Computed values

compound; system; functional; remark; nuclear quadrupole interaction constant C_Q(¹¹⁵In) [MHz]
amorphous InGaZnO4 (cooled at 270 K/ps); "In atom (bonded to 5 O; to 6 O without the defect; 2.79 Å from the defect) at an O vacancy holding one H (charge +1; as H on metal; the missing O was bonded to 2 In, 1 Ga and 1 Zn; nearest metals In at 2.0 Å, Zn at 2.2 Å, In at 2.8 Å, Ga at 3.3 Å and Ga at 3.5 Å)"; HSE06 on r²SCAN geometries; "such values missed their lab check, which had only other elements; a learned potential made the glass; includes a lasting rearrangement of the glass"; -129